{"compound": "Na2LiRhH6", "space_group": "P-3m1", "method": "r2SCAN meta-GGA", "shear modulus G [GPa]": 14.3, "modulus of elasticity [GPa]": 35.0, "lateral contraction ratio ν": 0.22, "volumetric mass density [g cm⁻³]": 2.33, "inverse volume compressibility [GPa]": 20.9, "universal elastic anisotropy (A_U)": 3.4}
{"compound": "La6IrSe3S2", "space_group": "C2/m", "method": "r²SCAN+rVV10", "d_NN(La–Ir) [angstrom]": 2.87, "d_NN(La–S) [angstrom]": 2.93, "d_NN(La–Se) [angstrom]": 3.04}
{"compound": "C17H8Fe2O5", "space_group": "P-1", "method": "r²SCAN+rVV10", "E_hull [meV per atom]": 314, "atomization energy per atom [eV atom⁻¹]": 5.63, "volumetric mass density [g cm⁻³]": 1.93}
{"compound": "Sr2ZnRuO6", "space_group": "P21/c", "method": "r2SCAN meta-GGA", "total magnetic moment per atom [μB per atom]": 0.20}
{"compound": "Al7Zn2Mo2", "space_group": "C2/m", "method": "r2SCAN meta-GGA", "maximum ρλ over the transport axes [×10⁻¹⁶ Ω m²]": 35.9}
{"compound": "ThGdTe4", "space_group": "Imm2", "method": "r²SCAN+rVV10", "E_f [eV atom⁻¹]": -1.45}
{"compound": "Mg2PSe", "space_group": "R3m", "method": "r2SCAN meta-GGA", "energy separation ΔE to the next valence band [eV]": 0.00}
{"compound": "VMnLiF6", "space_group": "P321", "method": "r²SCAN+U", "E_f [eV atom⁻¹]": -3.13}
{"compound": "C3H3AgN2", "space_group": "Pbca", "method": "r²SCAN+rVV10", "DOS effective mass m_d* of the conduction band [m_0]": 1.8, "effective density of states in the conduction band at 300 K [cm⁻³]": 6.2e+19, "energy separation to the next conduction band [eV]": 0.00, "hole effective mass [m_0]": 4.3, "hole density-of-states effective mass [m_0]": 6.6, "effective DOS N_v (T = 300 K) [cm⁻³]": 4.3e+20}
{"compound": "LiNbO3-type TiNiO3", "method": "GW (G₀W₀@r²SCAN)", "calculated band gap [eV]": 3.44}
{"compound": "Al3Ag6La2", "space_group": "P-62m", "method": "r2SCAN meta-GGA", "V/N [Å³ per atom]": 21.7}
{"compound": "Sb2TeS2", "space_group": "R-3m", "method": "r²SCAN+rVV10", "effective mass of electrons [m_0]": 0.18}